Crystal & Symmetry & System & Theory & Energy relative to the P3m1 order with 43% unlike pairs [meV/atom] \\
\hline
Ta₂MoSi₂C₅ & P3m1, #156 & P3m1 chemical order, 0% hetero-pairs & PET-OMAD-S (machine-learned potential) & -88.27 \\